the learned potential PET-MAD, at its own relaxed structure and not DFT's predicts that ScIn<sub>2</sub>O<sub>2</sub> (space group P-3m1, #164) has a MLIP-relaxed volume of 17.37 A^3/atom, a MLFF-predicted E<sub>form</sub> after MLFF relaxation of -2.177 eV atom⁻¹ and a machine-learned force field energy above the hull of competing phases at MLFF-optimised geometries of 71 meV/atom.